DFT results

NaInHfF6 (P312) ((10-10)-plane biaxial strain: +3%, cell clamped out of plane) was studied in PET-MAD-S 1.6 (machine-learned potential), where its energy relative to the unstrained cell equals 4.858 meV/atom and its mean in-plane stress, positive in tension equals 1.250 GPa.
CaPd4O8 (R-3m) ((0001)-plane biaxial strain: +3%) was studied in BEEF-vdW, where its energy relative to the unstrained cell equals 16.40 meV/atom and its mean in-plane stress, positive in tension equals 5.784 GPa.
Within PET-OMat-S (machine-learned potential), BaEu2Cu6Al3 (C2/m) (+2.4% biaxial strain in the (010) plane) is found to have an energy relative to the unstrained cell of 7.561 meV/atom and a mean in-plane stress, positive in tension of 2.220 GPa.
Cu9In2Ge (P4/mmm) ((110)-plane biaxial strain: +2%) was studied in PET-OMAD-S (machine-learned potential), where its energy relative to the unstrained cell equals 5.809 meV/atom and its mean in-plane stress, positive in tension equals 3.441 GPa.
TiSnPtS6 (P3m1) ((0001)-plane biaxial strain: +1.6%, cell clamped out of plane) was studied in r2SCAN+rVV10, where its energy relative to the unstrained cell equals 6.200 meV/atom and its mean in-plane stress, positive in tension equals 3.072 GPa.
fluorite-type AuIn2 (sheared by +3.6% between the [001] and [110] axes) was studied in PET-MAD-S 1.6 (machine-learned potential), where its energy relative to the unstrained cell equals 1.590 meV/atom and its shear stress equals 0.605 GPa.
FeSi-type RuSi (P213) (+2.4% uniaxial strain along [110], other dimensions held) was studied in PET-OMAD-S (machine-learned potential), where its energy relative to the unstrained cell equals 7.216 meV/atom and its uniaxial stress, positive in tension equals 7.369 GPa.
SnMo3S7Te (P3m1) (sheared by +3% between the [1-100] and [0001] axes) was studied in r2SCAN+D3(BJ), where its energy relative to the unstrained cell equals 0.351 meV/atom and its shear stress equals 0.251 GPa.
Cs2UO2Cl4 (C2/m) ((001)-plane biaxial strain: +1.5%) was studied in r2SCAN+D4, where its energy relative to the unstrained cell equals 0.973 meV/atom and its mean in-plane stress, positive in tension equals 0.344 GPa.
Within DFT (PBEsol), Pd8Sn3 (C2/m) (uniaxial strain ε = +3% along [100]) is found to have an energy relative to the unstrained cell of 3.352 meV/atom and a uniaxial stress, positive in tension of 2.281 GPa.
Within PET-OMAD-S (machine-learned potential), Cs3Na6SbAs2O12 (I222) (sheared by +1.5% between the [010] and [001] axes) is found to have an energy relative to the unstrained cell of 0.176 meV/atom and a shear stress of 0.227 GPa.
Within Stillinger-Weber (force field), Hg2Zn5S7 (I-4m2) ((001)-plane biaxial strain: -2%) is found to have an energy relative to the unstrained cell of 4.223 meV/atom and a mean in-plane stress, positive in tension of -1.494 GPa.
PtAlIn (P4/nmm) (uniaxial strain ε = +2.25% along [100]) was studied in SevenNet-0 (machine-learned potential), where its energy relative to the unstrained cell equals 2.302 meV/atom and its uniaxial stress, positive in tension equals 1.649 GPa.
Ge4Sb2S7 (R-3m) (uniaxial strain ε = -2% along [1-100]) was studied in rev-vdW-DF2, where its energy relative to the unstrained cell equals 2.519 meV/atom and its uniaxial stress, positive in tension equals -1.810 GPa.
Ba2LuWO6 (P4/mmm) (uniaxial [100] strain of +2%, laterally clamped) was studied in MACE-MPA-0 (machine-learned potential), where its energy relative to the unstrained cell equals 4.028 meV/atom and its uniaxial stress, positive in tension equals 4.067 GPa.
Within SevenNet-l3i5 (machine-learned potential), wurtzite-stannite Cu2ZnSnS4 ((010)-plane biaxial strain: +2.4%, cell clamped out of plane) is found to have an energy relative to the unstrained cell of 10.40 meV/atom and a mean in-plane stress, positive in tension of 3.236 GPa.
Zr8V (I4/mmm) ((001)-plane biaxial strain: -1.5%) was studied in DFT (PBEsol) (remark: doubtful), where its energy relative to the unstrained cell equals 2.533 meV/atom.
LaF2I (R-3m) (+1.5% biaxial strain in the (0001) plane) was studied in r2SCAN+D3(BJ), where its energy relative to the unstrained cell equals 4.453 meV/atom and its mean in-plane stress, positive in tension equals 2.328 GPa.
Sb2S7 (P-1) ((001)-plane biaxial strain: -2%) was studied in rev-vdW-DF2, where its energy relative to the unstrained cell equals 2.813 meV/atom and its mean in-plane stress, positive in tension equals -0.843 GPa.
Within MACE-MPA-0 (machine-learned potential), Ti3Si5C8 (P3m1) ((11-20)-plane biaxial strain: +2%) is found to have an energy relative to the unstrained cell of 8.667 meV/atom and a mean in-plane stress, positive in tension of 5.913 GPa.
RhSn2 (Cmce) ((010)-plane biaxial strain: +2%) was studied in MACE-MPA-0 (machine-learned potential), where its energy relative to the unstrained cell equals 7.623 meV/atom and its mean in-plane stress, positive in tension equals 2.854 GPa.
MgCd4Zn3S8 (P3m1) (uniaxial strain ε = -0.8% along [0001]) was studied in MACE-MPA-0 (machine-learned potential), where its energy relative to the unstrained cell equals 0.390 meV/atom and its uniaxial stress, positive in tension equals -0.659 GPa.
Within DFT (LDA), chalcopyrite CuGaS2 (I-42d) ((110)-plane biaxial strain: -1.2%) is found to have an energy relative to the unstrained cell of 2.761 meV/atom and a mean in-plane stress, positive in tension of -2.052 GPa.
Within r2SCAN+D3(BJ), Nb2MoTe6 (C2/m) ((100)-plane biaxial strain: +0.5%) is found to have an energy relative to the unstrained cell of 0.232 meV/atom and a mean in-plane stress, positive in tension of 0.396 GPa.
Within PET-OMat-S (machine-learned potential), VTl2F4 (I4/mmm) ((110)-plane biaxial strain: -3%) is found to have an energy relative to the unstrained cell of 6.579 meV/atom and a mean in-plane stress, positive in tension of -2.035 GPa.
Within DFT (r2SCAN), Pb5HgS6 (C2/m) ((001)-plane biaxial strain: +1.6%, cell clamped out of plane) is found to have an energy relative to the unstrained cell of 4.523 meV/atom and a mean in-plane stress, positive in tension of 1.743 GPa.
Within Tersoff (force field), GeSi13 (Cm) (uniaxial [010] strain of +1.6%, laterally clamped) is found to have an energy relative to the unstrained cell of 2.793 meV/atom and a uniaxial stress, positive in tension of 2.756 GPa.
Ga2S3 (Cm) (+1.6% uniaxial strain along [001]) was studied in DFT (PBEsol), where its energy relative to the unstrained cell equals 0.475 meV/atom and its uniaxial stress, positive in tension equals 0.535 GPa.
Within MEAM (force field), Cr3Ni (Pm-3n) ((001)-plane biaxial strain: +1%) is found to have an energy relative to the unstrained cell of 3.648 meV/atom and a mean in-plane stress, positive in tension of 4.707 GPa.
Within DFT (r2SCAN), Mn2SiGe (P21) ((001)-plane biaxial strain: +0.8%) (remark: doubtful) is found to have an energy relative to the unstrained cell of 1.498 meV/atom and a mean in-plane stress, positive in tension of 2.363 GPa.
Within DFT (PBEsol), Cd2HgZnTe4 (Cm) (sheared by +3% between the [001] and [010] axes) is found to have an energy relative to the unstrained cell of 1.644 meV/atom and a shear stress of 0.537 GPa.
SiGe (P-4m2) ((100)-plane biaxial strain: +0.5%) was studied in PET-OMat-S (machine-learned potential), where its energy relative to the unstrained cell equals 0.529 meV/atom and its mean in-plane stress, positive in tension equals 0.802 GPa.